Computed values

Zr₂CO in #166, (10-10) face, d_slab = 4.7 Å
functional: LDA
workfunction: 4.13 eV

Ga5P4As in Cm, (010) surface, 5.8 Å film
functional: PBEsol
E_surf: 0.89 J m⁻²

WMo2 in I4/mmm, (001) surface, 18.8 Å film
functional: EAM (force field)
E_surf: 2.36 J m⁻²

YRu₃B₂ in #65, Zr incorporated on the Y sublattice, (10-10)-oriented, in-plane biaxial strain of -1.6%, 1 of 6 sites doped
functional: r2SCAN
density of states within about 0.4 eV of the Fermi energy: 0.593 states/eV per atom

Si2GeN4 in Imma
functional: PBEsol
average volume per atom: 8.9 Å^3/atom

Pt in #225, neutral vacancy, 27-atom simulation cell
functional: r2SCAN
average outward displacement of the defect's nearest neighbors: -0.064 angstrom
maximum displacement of a host atom from its unrelaxed position: 0.064 angstrom

ZrTe in P-6m2, (11-20) surface, 3.8 Å film
functional: PBEsol
workfunction: 4.25 eV

orthorhombic MgSiN₂ in #33, (0 1 0) face, d_slab = 12.9 Å
functional: r2SCAN
IP: 5.71 eV

Li4PH in I41/a, (001) surface, 15.1 Å film
functional: HSE06@PBE
electron affinity (EA): 1.80 eV

SnGe₂Si₂ in #8
functional: r2SCAN
density of states within about 0.4 eV of the Fermi energy: 0.073 states/eV per atom

Hf₂P₂S in #164
functional: PBE
unit-cell edge length a: 3.913 angstrom
cell parameter along the c axis: 7.245 angstrom
crystal density: 7.795 g/cc
mean nearest-neighbour distance: 2.598 angstrom
shortest nearest-neighbor distance: 2.539 angstrom

YMnAs₂ in #129, (1 0 0) face, d_slab = 5.8 Å
functional: PBE
calculated VBM–CBM gap: 0.00 eV

C54 TiSi₂ in #70, neutral Ti vacancy, Si-rich environment, 36 atoms per supercell
functional: PET-MAD-S 1.6 (machine-learned potential)
E_f: 2.47 eV

WMn in Cmm2, (010) surface, 4.2 Å film
functional: PBEsol
net magnetic moment μ: 0.78 μB per atom

ZrNb₂CN₂ in #71
functional: r2SCAN+rVV10
density of states within about 0.2 eV of the Fermi energy: 0.325 states/eV per atom

SnSiO₄ in #20
functional: r2SCAN
formation energy per atom: -2.24 eV per atom

PdNb2O3S3 in Cm, neutral O vacancy (site 2 of 3), 27-atom cell, from the pure elements
functional: TPSS
remark: doubtful: it includes the strain energy of another functional's geometry
E_f: 2.89 eV

K₃Ta₂NbO₉ in #123, neutral F in an interstitial position, 30-atom simulation cell
functional: PBE
M_tot per cell: 1 μ_B
maximum local spin moment: 0.522 μ_B

Ta₃NbV₂AsP₅ in #8
functional: PBEsol
formation energy per atom: -0.91 eV per atom

Si₅C in #119, (1 0 0) face, H-capped slab of thickness 3.6 Å
functional: r2SCAN+rVV10
IP: 4.47 eV

SnS in #62, (0 1 0) face, d_slab = 6.0 Å
functional: LDA
IP: 5.15 eV
experiment: SnS (Pnma): ionisation energy 4.71 eV (single crystal, 300 K, XPS)

MoSeTe in #164, atomically thin sheet, 2-layer
functional: LDA
reciprocal of the direction-averaged inverse hole effective mass: 0.841 m0

AuCuSn₂ in #58, (0 1 0) face, d_slab = 7.3 Å
functional: PBEsol
workfunction: 4.27 eV

ThCr2Si2-type LaPd₂As₂, (1 0 0) face, d_slab = 12.7 Å
functional: RPBE
remark: doubtful: it includes the strain energy of another functional's geometry
E_surf: 0.79 J m⁻²

HfZr2TiSi4 in Pm, Sc substituting for Zr (site 1 of 2), 1 in 8
functional: r2SCAN
unit-cell edge length a: 5.227 angstrom
length of lattice vector b: 3.742 angstrom
cell parameter along the c axis: 6.870 angstrom
average nearest-neighbor distance at the 7-coordinate dopant site: 2.723 angstrom
ΔV_atom/V_atom: -0.010 %

MoP in #156, neutral P-on-Mo antisite defect, P-rich chemical potentials, 36 atoms per supercell, biaxial ε∥ = +2.4% in (0001)
functional: PBEsol
E_f: 2.14 eV

cubic perovskite BaSnO₃, Li incorporated on the Ba sublattice, sublattice concentration 1/8
functional: PBEsol
unit-cell edge length a: 4.129 angstrom
average nearest-neighbor distance at the 12-coordinate dopant site: 2.873 angstrom
ΔV_atom/V_atom: -0.452 %

Zr₂CSn MAX phase, B incorporated on the C sublattice, sublattice concentration 1/8
functional: PET-MAD-S 1.6 (machine-learned potential)
substitution energy E_sub: 0.93 eV

NbPS in #71, neutral native P interstitial, 30-site supercell, all Δμ = 0 relative to the elemental phases
functional: PBEsol
remark: doubtful: it includes the strain energy of another functional's geometry
E_f: 3.13 eV

Tl₂SeS in #46
functional: optB86b-vdW
remark: doubtful: it includes the strain energy of another functional's geometry
alloy formation enthalpy from the I4/mcm parent compounds TlSe and TlS: 4.527 meV/atom

NiCu₂Al₃, (10-10) thin film, roughly 7 Å in thickness, a {211} face of the cubic parent, outermost aluminum substituted with indium
functional: PBEsol
workfunction: 4.40 eV

K₂SnO₃ in #62, neutral K vacancy, 24-atom simulation cell
functional: PBEsol
average outward displacement of the defect's nearest neighbors: 0.143 angstrom
maximum displacement of a host atom from its unrelaxed position: 0.297 angstrom